When a neutral In vacancy (site 3 of 3) in Ca2RhIn8 [P4/mmm] (33-atom cell) is calculated with GGA-PBEsol, the DOS near EF (about ±0.4 eV) is 0.428 states/eV per atom.
We ran HSE06 on a Pd dopant on a Pt site (Pd_{Pt}) (next to 3 Ge, 5 Pt and 2 Si) in Pt6Ge3Si [C2/m, monoclinic] (1 out of 18) and found that its DOS near EF (about ±0.4 eV) is 0.285 states/eV per atom.
We ran GGA-PBEsol on a neutral missing Zr atom (v_{Zr}) (4-fold site) in Zr4CuN2 [P2_1/m, monoclinic] (calculated in a cell of 28 atoms) and found that its DOS near EF (about ±0.4 eV) is 0.565 states/eV per atom.
We ran r²SCAN+rVV10 on P substituting for Se (next to 1 Mo and 2 Ti) in TiMo2NbSe8 [Pmm2] (1 in 16) and found that its DOS near EF (about ±0.4 eV) is 0.447 states/eV per atom.